Calculated properties

GeSiO4 (Cmmm), fixed SnSiO4 cell by DFT (PBEsol) => directionally averaged hole effective mass (harmonic mean) 1.459 mₑ
Ti-Ta-Al compound TiTaAl6 (Cmmm), (010) plane strained biaxially by +3%, remaining dimensions unchanged by PET-OMAD-S (machine-learned potential) => strain-induced change in total energy 24.51 meV atom⁻¹, direction-averaged in-plane stress σip (positive for tension) 7.872 GPa